Computed values

Task: estimate the HSE06 result for B₃O₁₅P₃PbSr₂ (C2).
Answer: mean interatomic distance between lead and its 10 nearest neighbouring atoms 2.743 Å and mean interatomic distance between strontium and its 10 nearest neighbouring atoms 2.730 Å

Q: What does DD-r2SCANH give for Bi substituting for Sb in Al5AsSb4 (I-4) (1 in 16)?
A: The theoretical widest gap in the density of states around EF is 1.913 eV and the theoretical highest occupied to lowest unoccupied eigenvalue gap is 1.913 eV.

Task: estimate the r2SCAN result for the (101) surface of Hf5RhSb2 (I4/mcm) (9.8 Å film).
Answer: theoretical energy band gap 0.00 eV

Q: What does SOGGA11 give for RbNa2Au3BiSb (R3m)?
A: The E_form is -0.27 eV/atom.

Task: estimate the PBEsol+DMFT result for Cl substituting for C in Ti2GaC MAX phase (P63/mmc) (1 in 8).
Answer: highest long-lived on-site d-electron moment in the paramagnetic (PM) phase 0.131 μ_B and largest instantaneous d-shell magnetic moment 1.599 μ_B

Q: What does PBEsol give for a neutral missing Ge atom (v_Ge) (5-fold site) in Ge₃Mg₄Sr (P4/mmm) (pure-element reservoirs, 32-atom supercell)?
A: The ΔEf is 1.64 eV.

Task: estimate the PBEsol result for the (100) surface of MnCoGa (I4mm) (4.4 Å film).
Answer: electron work function 4.01 eV

Task: estimate the PBEsol result for a (100) slab of CaGa₂Pt₂ (around 8 Å in thickness, indices relative to the ordered structure's axes, outermost Ca exchanged for Ba).
Answer: electron work function 3.45 eV

Task: estimate the optB88-vdW result for an I-for-Se substitution (I_Se) in Co₃Se₂Sn₂ (R3̄m) (1-in-8 replacement).
Answer: DOS near EF (about ±0.4 eV) 0.678 states/eV per atom and near-EF spin polarization 6.59 %

Task: estimate the PBEsol result for a neutral In antisite on the Pd site (In_Pd) (site 1 of 2) in Au₁₂InPd₃ (P4/mmm) (pure-element reservoirs, 32-atom supercell).
Answer: ΔEf -0.17 eV

Q: What does BEEF-vdW give for a neutral N antisite on the As site (N_As) (site 2 of 2) in Al₂AsGaN₂ (P3m1) (pure-element reservoirs, 48-atom supercell) (remark: doubtful: it includes the strain energy of another functional's geometry)?
A: The ΔEf is -2.18 eV.

Q: What does HSE06 give for AuNbS₃ (Cmcm)?
A: The DOS near EF (about ±0.4 eV) is 0.022 states/eV per atom.

Q: What does HSE06+D3 give for a sheet of Sn2ZnO3 (Pmmn) (2 layers)?
A: The ionisation energy is 4.83 eV.

Q: What does r2SCAN give for a Sb-for-P substitution (Sb_P) (site 3 of 4) in As₄Ga₃In₅P₄ (R3m) (1-in-12 replacement)?
A: The ΔE_sub is 0.82 eV.

Task: estimate the PBEsol+DMFT result for Y substituting for Sc in ScTiCo2 (P4/mmm) (1 in 8).
Answer: highest long-lived on-site d-electron moment in the paramagnetic (PM) phase 0.313 μ_B and largest instantaneous d-shell magnetic moment 1.611 μ_B

Q: What does r2SCAN give for CaGaIr₂Y (C2)?
A: The DOS near EF (about ±0.4 eV) is 0.473 states/eV per atom.